Within HSE12, La₂YBiTe₂ (Imm2) (+2.4% [001] uniaxial strain) is found to have a calculated energy gap of 0.00 eV. PbTiGeO5 (C2/c) was studied in r2SCAN meta-GGA, where its volume equals 13.1 Å^3/atom. Within MS-PBEl, wurtzite InSb (-2.4% [0001] uniaxial strain) is found to have a strain energy of 3.796 meV atom⁻¹ and a tension-positive uniaxial stress of -1.434 GPa. Experiment gives unstrained CrPt (P4/mmm) an ordered moment of 2.2 μB (for Cr, neutron diffraction). CrPt (Pmma) (-3% (001) biaxial strain) was studied in BEEF-vdW, where its DOS within ~0.4 eV of E_F equals 0.974 states/eV per atom and its maximum site-projected spin moment equals 2.074 Bohr magnetons.